First-principles data

OH-terminated α-cristobalite SiO2(101) with 4.9 single Si-OH groups per nm², band of the Hf-O stretch of OH bonded to Hf (mixed with the bend of OH bonded to Hf; the lower in wavenumber of 2 such; one mode per cell) at the reacting site before the step Hf-O-H* + SiMe3(NMe2) → Hf-O-SiMe3* + HNMe2 (earlier: HfCl4 binds at O-H and loses Cl as HCl, then H2O replaces the grafted group's Cl with OH, releasing HCl (three times)), cell area 1.6 nm² | r²SCAN+rVV10 (remark: such values missed their lab check in r2SCAN+rVV10; less sure, as it couples to atoms that were held) | harmonic wavenumber: 617 cm-1
(10-10) surface of β-Si3N4 bearing 4.5 NH2 and 4.5 NH per square nanometer, gain peak (mostly the antisymmetric N-H stretch of hydrogen-bonded NH2 bonded to Si) in the infrared difference spectrum (after less before, reacting groups only, field normal to the surface, 20 cm-1 line width) of the step N-H* + SiMe3(NMe2) → N-SiMe3* + HNMe2, cell area 1.3 nm² | r²SCAN+rVV10 (remark: such values missed their lab check in r2SCAN+rVV10; the product may have lower forms) | harmonic wavenumber: 3553 cm-1
4H-carborundum, (Mg_Si + O_i) complex, 4H polytype, charge -1, Cs symmetry, local vibrational mode: the highest of 2, mainly a stretch of C-O | HSE06 at r²SCAN's lattice | harmonic wavenumber: 1336 cm-1
(-111) facet of monoclinic HfO2 hydroxylated to 2.3 terminal and 2.3 bridging OH sites per nm², band of the C-C stretch of CH bonded to two C and Hf (the lower in wavenumber of 2 such; 2 modes per cell) at the reacting site after the step O-H* + HfCp2Cl2 → O-Hf(C5H5)2Cl* + HCl, cell area 1.3 nm² | rev-vdW-DF2 (remark: such values missed their lab check in r2SCAN+rVV10; the product may have lower forms) | harmonic wavenumber (intensity-weighted mean): 1126 cm-1
clean W(110), band of the symmetric Si-C stretch of CH3 bonded to Si and W (one mode per cell) at the reacting site after the step SiMe3(NMe2) → SiMe3* + NMe2*, cell area 1.1 nm² | rev-vdW-DF2 (remark: such values missed their lab check in r2SCAN+rVV10; the product may have lower forms) | harmonic wavenumber: 576 cm-1
amorphous InGaZnO4 surface with 6.9 OH groups per nm², band of the skeletal bend at SiH2 bonded to N and O (mixed with the skeletal bend at C bonded to three C and N; rock of CH3 bonded to C; one mode per cell) at the reacting site before the step O-H* + O-SiH2(NHtBu)* → (O)2SiH2* + tBuNH2 (earlier: SiH2(NHtBu)2 binds at O-H and loses NHtBu as tBuNH2), cell area 1.2 nm² | DFT (PBEsol) (remark: such values missed their lab check in r2SCAN+rVV10; one small patch, and a learned potential made the glass) | harmonic wavenumber: 496 cm-1
AlN(10-10), with one OH on each top Al and one H on each top N, band of the symmetric Hf-N stretch of N bonded to two C and Hf (mixed with the rock of CH3 bonded to N; symmetric N-C stretch of CH3 bonded to N; one mode per cell) at the reacting site after the step O-H* + Hf(NMe2)4 → O-Hf(NMe2)3* + HNMe2, 0.9 nm² cell | DFT (PBEsol) (remark: the product may have lower forms) | harmonic wavenumber: 510 cm-1
clean Mo(110), loss peak (mostly the umbrella of CH3 bonded to Mo and Si) in the infrared difference spectrum (after less before, reacting groups only, field normal to the surface, 20 cm-1 line width) of the step Cl* + SiMe3* → SiMe3Cl (earlier: SiMe3Cl dissociates at its bond to Cl), cell area 1.1 nm² | r²SCAN+rVV10 (remark: such values missed their lab check in r2SCAN+rVV10; the product may have lower forms) | harmonic wavenumber: 1342 cm-1
clean Si(001)-2×1, band of the Ge-Si stretch of SiH bonded to two Cl and Ge (one mode per cell) at the reacting site after the step SiH2Cl2(g) → SiHCl2* + H* (at neighbouring atoms of two dimers in one row (bare Ge and bare Ge)), 2.4 nm² cell | r²SCAN+rVV10 (remark: the product may have lower forms) | harmonic wavenumber: 354 cm-1 | harmonic wavenumber with D in place of H: 342 cm-1
clean Ge(001)-(2×1) surface, band of the symmetric Ge-H stretch of GeH3 bonded to Ge (one mode per cell) at the reacting site after the step GeH4(g) → GeH3* + H* (at the two atoms of one dimer (bare Ge and bare Ge)), cell area 2.6 nm² | r²SCAN+rVV10 (remark: the product may have lower forms) | harmonic wavenumber: 2114 cm-1 | anharmonic wavenumber (Morse estimate): 2036 cm-1 | harmonic wavenumber with D in place of H: 1499 cm-1
clean Ru(0001), band of the symmetric C-H stretch of CH3 bonded to O (one mode per cell) at the reacting site before the step OMe* → O* + CH3* (earlier: OMe is adsorbed alone), cell area 1.0 nm² | DFT (PBEsol) (remark: such values missed their lab check in r2SCAN+rVV10) | harmonic wavenumber: 2931 cm-1